{"formula": "BaIrPdO6", "sg": "P312", "case": "neutral H interstitial, 27-atom cell, from the pure elements", "xc": "AM05", "remark": "doubtful: it includes the strain energy of another functional's geometry", "formation enthalpy [eV]": -1.13}
{"formula": "MnUBa2S2O4", "sg": "I4/mmm", "xc": "SOGGA", "E_form [eV per atom]": -2.31}
{"formula": "AlCuCoRu(110) slab", "sg": "F-43m", "case": "film 4.1 angstroms in thickness", "xc": "PBEsol+DMFT", "maximum dynamically screened moment of a d shell in the paramagnetic state [μ_B]": 1.240, "largest instantaneous d-shell magnetic moment [μ_B]": 1.705, "m*/m_band": 2.801}
{"formula": "YCa3(101) slab", "sg": "P4/nmm", "case": "film 11.1 angstroms in thickness", "xc": "DFT-LDA", "work function [eV]": 2.87}
{"formula": "ZnCu5Au4", "sg": "C2/m", "xc": "r2SCAN meta-GGA", "computed energy band gap [eV]": 0.00}
{"formula": "Sc3S2(11-20) slab", "sg": "R-3m", "case": "film 3.6 angstroms in thickness", "xc": "HSE06 hybrid DFT", "work function [eV]": 3.07}
{"formula": "Pd8Ru", "sg": "I4/mmm", "xc": "r2SCAN meta-GGA", "remark": "doubtful: the cells may be in different spin or electronic states, so their differences needn't come from the stated change", "mean NN distance [Å]": 2.744, "a [Å]": 8.313, "c-axis lattice parameter [Å]": 3.913, "mean Pd–neighbor distance (12 nearest neighbors) [Å]": 2.772}
{"formula": "SnAg4Au(110) slab", "sg": "Amm2", "case": "film 7.7 angstroms in thickness", "xc": "r2SCAN meta-GGA", "mean NN distance [Å]": 2.828, "separation of the film's two opposite outermost atomic planes [Å]": 6.146, "minimum distance between any two atoms [Å]": 2.816}
{"formula": "SnAgLa3S7", "sg": "P63", "case": "As substituting for S (As_S) (site 3 of 3), on 1 of 28 sublattice sites", "xc": "r2SCAN meta-GGA", "a [Å]": 10.48, "c-axis lattice parameter [Å]": 6.073, "average distance from the impurity site to its closest neighbour [Å]": 2.509, "relative variation of the volume per atom [%]": 0.519}
{"formula": "GaPtBa2(11-20) slab", "sg": "R3m", "case": "film 9.0 angstroms in thickness", "xc": "r2SCAN meta-GGA", "mean NN distance [Å]": 2.832, "separation of the film's two opposite outermost atomic planes [Å]": 6.921, "minimum distance between any two atoms [Å]": 2.473}
{"formula": "Cr2Mg2O7", "sg": "C2/m", "xc": "r2SCAN meta-GGA", "remark": "doubtful", "mh* (harmonic average over directions) [m0]": 4.481}
{"formula": "CaGdLi2Pb2", "sg": "C2/m", "xc": "r2SCAN meta-GGA", "atomic volume [A^3/atom]": 25.3}